Computed values

compound & system & functional & remark & result \\
\hline
non-crystalline HfO$_{2}$ with 6.7 surface OH groups per square nanometer & reaction O-H* + Hf(NMe2)4 → O-Hf(NMe2)3* + HNMe2 (Hf(NMe2)4 = tetrakis(dimethylamido)hafnium) at a full inhibitor layer of iodoethane (bound by EtI → C2H5* + I*; 1.7 per nm²), less one molecule per cell,, supercell area of 1.19 nm² & r²SCAN+rVV10 & not checked against measurements; one patch of a glass that a learned potential made; other bonds change too & E$_{TS}$ − E(separated reactants) -1.09 eV; activation energy E$_{a}$ referenced to the adsorbed state 0.47 eV; TS energy on the inhibited surface relative to that on the uninhibited surface, each at its best site 0.96 eV; energy change of reaction from isolated reactants to adsorbed products -2.28 eV; overall reaction energy, separated reactants to separated products -1.39 eV \\
a-Si$_{3}$N$_{4}$ with 4.3 NH$_{2}$/nm² and 4.3 NH/nm² & reaction RuO4 → RuO4* (in which the surface's Si-N bond parts) at a full inhibitor layer of hexafluoroacetylacetone (enol) (bound by Hhfac + NH2* → C5HO2F6* + NH3; 1.7 per nm²), supercell area of 1.16 nm² & optB88-vdW//r²SCAN+rVV10 & not checked against measurements; a structure isn't fully relaxed; from a constrained structure, not a true saddle; its edge-sharing tetrahedra may be unusually reactive; one patch of a glass that a learned potential made; the slab has a lower form & E$_{TS}$ − E(separated reactants) 2.58 eV; activation energy E$_{a}$ referenced to the adsorbed state 3.15 eV; TS energy on the inhibited surface relative to that on the uninhibited surface, each at its best site 2.39 eV \\
hydrogenated amorphous silicon carbonitride (SiCN:H) with 39% H (modelled as Si36N22C28H54) & reaction Si-CH3 + HF → Si-F + CH4 of one molecule with one Si-CH3 bond, at one 1.86 Å bond picked as typical, with the attacked Si bonded to 3 N and 1 C, and the leaving C to 3 H and 1 Si at angles of 109°, 112° and 113° to the bond & r²SCAN on r²SCAN+rVV10 geometries & barely checked against measurements; the glass is a bond-switching model; probably about 0.2 eV too low, to judge by coupled cluster on molecules & transition-state energy relative to the gas-phase molecule and pristine glass 1.49 eV; activation energy E$_{a}$ from the lowest-energy pre-reaction state at the bond 1.87 eV \\
non-crystalline SiO$_{2}$ with 4.1 surface OH groups per square nanometer & reaction Mo(CO)6 → Mo(CO)5* + CO at a full inhibitor layer of pivalic acid (bound by tBuCOOH + OH* → C5H9O2* + H2O; 2.8 per nm²), less one molecule per cell,, supercell area of 1.45 nm² & HSE06-D3(BJ)//r²SCAN+rVV10 & not checked against measurements; one patch of a glass that a learned potential made; the slab has a lower form & E$_{TS}$ − E(separated reactants) 0.67 eV; activation energy E$_{a}$ referenced to the adsorbed state 1.41 eV; TS energy on the inhibited surface relative to that on the uninhibited surface, each at its best site 0.41 eV; energy change of reaction from isolated reactants to adsorbed products 0.26 eV; overall reaction energy, separated reactants to separated products 0.55 eV \\
bare Co(0001) slab & reaction Ru(tmm)(CO)3 → Ru(tmm)(CO)2* + CO* (Ru(tmm)(CO)3 = tricarbonyl(trimethylenemethane)ruthenium) at a full inhibitor layer of ethanol (bound by EtOH → C2H5O* + ½ H2; 5.4 per nm²), supercell area of 1.47 nm² & r²SCAN+rVV10 & not checked against measurements; from a constrained structure, not a true saddle; the inhibitors move aside, over an unknown barrier; the top may be a constrained point on the way into the layer & E$_{TS}$ − E(separated reactants) 1.25 eV; TS energy on the inhibited surface relative to that on the uninhibited surface, each at its best site 3.93 eV \\
bare Ru(0001) slab & reaction Ru(EtCp)(NC4H4) → C11H12NRu* + H* (by C-H scission; Ru(EtCp)(NC4H4) = (ethylcyclopentadienyl)(pyrrolyl)ruthenium) at a full inhibitor layer of acetylacetone (enol) (bound by Hacac → C5H7O2* + ½ H2; 2.5 per nm²), supercell area of 1.57 nm² & r²SCAN+rVV10 & not checked against measurements; a spectator ligand has slipped on or left its metal; an unconfirmed saddle; other bonds change too; the inhibitors move aside, over an unknown barrier; the top may be a constrained point on the way into the layer & E$_{TS}$ − E(separated reactants) 1.23 eV; activation energy E$_{a}$ referenced to the adsorbed state 2.16 eV; TS energy on the inhibited surface relative to that on the uninhibited surface, each at its best site 4.68 eV \\
non-crystalline Al$_{2}$O$_{3}$ with 7.2 surface OH groups per square nanometer & reaction Mo(C6H6)2 → Mo(C6H6)* + C6H6 at a full inhibitor layer of acetylacetone (enol) (bound by Hacac + OH* → C5H7O2* + H2O; 3.6 per nm²), supercell area of 1.11 nm² & rev-vdW-DF2//r²SCAN+rVV10 & not checked against measurements; a higher saddle may lie on the way; a structure isn't fully relaxed; from a constrained structure, not a true saddle; one patch of a glass that a learned potential made; the slab has a lower form & E$_{TS}$ − E(separated reactants) 4.16 eV; TS energy on the inhibited surface relative to that on the uninhibited surface, each at its best site 3.09 eV \\
sp²-bonded a-BN & reaction B-N + NH3 → B-NH2 + H-N of one molecule with one B-N bond, scission of a representative 1.47 Å bond, with 3 N around the attacked boron and 3 B around the leaving nitrogen, whose other bonds lie 110° and 122° from it & rev-vdW-DF2 on r²SCAN+rVV10 geometries & barely checked against measurements; the glass is a bond-switching model; probably about 0.2 eV too low, to judge by coupled cluster on molecules; the attacked bond doesn't fully break & transition-state energy relative to the gas-phase molecule and pristine glass 1.34 eV \\
clean TiN(100) & reaction [C4H9O3P]H* + Ru(EtCp)(dmpd) → [C4H9O3P]Ru(EtCp)* + Hdmpd (Ru(EtCp)(dmpd) = (2,4-dimethylpentadienyl)(ethylcyclopentadienyl)ruthenium) at a full inhibitor layer of butylphosphonic acid (bound by BuPO3H2 → PC4H10O3* + ½ H2; 5.6 per nm²), less one molecule per cell,, supercell area of 1.78 nm² & optB88-vdW//r²SCAN+rVV10 & not checked against measurements; from a constrained structure, not a true saddle & E$_{TS}$ − E(separated reactants) 3.54 eV; activation energy E$_{a}$ referenced to the adsorbed state 4.46 eV \\
bare W(110) slab & reaction Zr(NMe2)4 → Zr(NMe2)3* + NMe2* (Zr(NMe2)4 = tetrakis(dimethylamido)zirconium) at a full inhibitor layer of acetylacetone (enol) (bound by Hacac → C5H7O2* + ½ H2; 2.7 per nm²), supercell area of 1.48 nm² & r²SCAN+rVV10 & not checked against measurements; from a constrained structure, not a true saddle; the inhibitors move aside, over an unknown barrier & E$_{TS}$ − E(separated reactants) 1.39 eV; activation energy E$_{a}$ referenced to the adsorbed state 2.18 eV; TS energy on the inhibited surface relative to that on the uninhibited surface, each at its best site 5.11 eV \\
bare Mo(110) & reaction MoCl5 → MoCl4* + Cl* at a full inhibitor layer of butylphosphonic acid (bound by BuPO3H2 → PC4H10O3* + ½ H2; 5.9 per nm²), 1.54 nm² cell & optB88-vdW//r²SCAN+rVV10 & not checked against measurements; from a constrained structure, not a true saddle & E$_{TS}$ − E(separated reactants) 6.61 eV \\
hydrogenated silicon-rich silicon nitride (SRN, a-SiN:H, H atomic fraction 13%) represented by Si$_{52}$N$_{56}$H$_{16}$ & reaction Si-Si + HF → Si-F + H-Si of one molecule with one Si-Si bond, selected typical bond: 2.33 Å, target Si coordination: 3 N and 1 Si, leaving Si coordination: 2 N and 2 Si, angles to the bond at the leaving atom: 102°, 111°, 134° & rev-vdW-DF2 on r²SCAN+rVV10 geometries & barely checked against measurements; the glass is a bond-switching model; other bonds change too; probably about 0.2 eV too low, to judge by coupled cluster on molecules & transition-state energy relative to the gas-phase molecule and pristine glass 1.22 eV; activation energy E$_{a}$ from the lowest-energy pre-reaction state at the bond 1.66 eV \\
a-Si$_{2}$N$_{2}$O & reaction Si-O + H2 → Si-H + H-O of one molecule with one Si-O bond, local geometry of one 1.68 Å bond selected for low product-state energy: target Si linked to 3 O and 1 N, outgoing O to 2 Si with a bridging angle of 89° & r²SCAN on r²SCAN+rVV10 geometries & barely checked against measurements; a learned potential made the glass; probably about 0.2 eV too low, to judge by coupled cluster on molecules & transition-state energy relative to the gas-phase molecule and pristine glass 2.44 eV; activation energy E$_{a}$ from the lowest-energy pre-reaction state at the bond 2.00 eV \\
porous OSG low-k dielectric (SiCOH) with Si:CH3 = 3:2 (represented by Si$_{27}$C$_{18}$O$_{45}$H$_{54}$) & reaction Si-CH3 + NH3 → Si-NH2 + CH4 of one molecule with one Si-CH3 bond, for one representative 1.83 Å Si–C bond, attacked Si coordinated by 3 O and 1 C, leaving C by 3 H and 1 Si, at 110°, 110° and 112° to the breaking bond & rev-vdW-DF2 on r²SCAN+rVV10 geometries & barely checked against measurements; the glass is a bond-switching model; probably about 0.2 eV too low, to judge by coupled cluster on molecules & transition-state energy relative to the gas-phase molecule and pristine glass 1.97 eV; activation energy E$_{a}$ from the lowest-energy pre-reaction state at the bond 2.28 eV \\
bare Cu(111) & reaction Hf(NMe2)4 → C8H23HfN4* + H* (by C-H scission; Hf(NMe2)4 = tetrakis(dimethylamido)hafnium) at a full inhibitor layer of 1,2,4-triazole (bound by triazole → C2H2N3* + ½ H2; 5.4 per nm²), 1.48 nm² cell & r²SCAN+rVV10 & not checked against measurements; the inhibitors move aside, over an unknown barrier & E$_{TS}$ − E(separated reactants) -0.65 eV; activation energy E$_{a}$ referenced to the adsorbed state 1.30 eV; energy change of reaction from isolated reactants to adsorbed products -2.06 eV \\
otherwise H-covered Si(001)-(2×1) with SB steps (nonrebonded) & reaction SiH2(g) → SiH2* (addition to dangling bonds; the Si atom bridges the two sites) at two neighbouring atoms of a step's edge (bare Si and bare Si), surface supercell of 4.73 nm² & rev-vdW-DF2//r²SCAN+rVV10 & r2SCAN+rVV10 missed its lab check on barriers; a barrierless path may exist; a spin crossing wasn't calculated; a structure isn't fully relaxed & saddle-point energy relative to the separated reactants -2.50 eV \\
a-Si$_{4}$O$_{5}$N$_{2}$ & reaction Si-N + HF → Si-F + H-N of one molecule with one Si-N bond, for one typical Si–N bond of length 1.73 Å, Si bound to 2 O and 2 N, departing N bound to 3 Si, Si–N–Si angles of 107° and 129° to this bond & rev-vdW-DF2 on r²SCAN+rVV10 geometries & barely checked against measurements; a learned potential made the glass; probably about 0.2 eV too low, to judge by coupled cluster on molecules; the attacked bond doesn't fully break & transition-state energy relative to the gas-phase molecule and pristine glass 0.94 eV; activation energy E$_{a}$ from the lowest-energy pre-reaction state at the bond 1.29 eV \\
(0001) surface of wurtzite CoO bearing 5.7 bridging OH groups per square nanometre, representing cobalt native oxide & reaction MoCl5 → MoCl5* (between the inhibitors) at a full inhibitor layer of acetic acid (bound by AcOH + OH* → C2H3O2* + H2O; 5.7 per nm²), less one molecule per cell,, supercell area of 1.40 nm² & r²SCAN+rVV10 & not checked against measurements; its electronic state is in doubt; the top may be a constrained point on the way into the layer & E$_{TS}$ − E(separated reactants) -1.14 eV; activation energy E$_{a}$ referenced to the adsorbed state 0.34 eV \\
amorphous TiO2 with 4.1 OH per nm² & reaction O-H* + Ru(tmm)(CO)3 → O-Ru(CO)3(tmm·H)* (Ru(tmm)(CO)3 = tricarbonyl(trimethylenemethane)ruthenium) at a full inhibitor layer of trimethoxy(propyl)silane (bound by Si(nPr)(OMe)3 + H* → SiC5H13O2* + CH4O; 2.0 per nm²), 1.46 nm² cell & r²SCAN+rVV10 & not checked against measurements; one patch of a glass that a learned potential made & E$_{TS}$ − E(separated reactants) 1.47 eV; activation energy E$_{a}$ referenced to the adsorbed state 2.13 eV; TS energy on the inhibited surface relative to that on the uninhibited surface, each at its best site 1.19 eV; energy change of reaction from isolated reactants to adsorbed products -0.02 eV \\
Mo native oxide, modeled as a-MoO$_{3}$ with 4.1 OH/nm² & reaction OH* + Hacac → acac* + H2O (Hacac = acetylacetone (enol)), supercell area of 1.46 nm² & rev-vdW-DF2//r²SCAN+rVV10 & r2SCAN+rVV10 missed its lab check on barriers; one patch of a glass that a learned potential made & E$_{TS}$ − E(separated reactants) -0.43 eV \\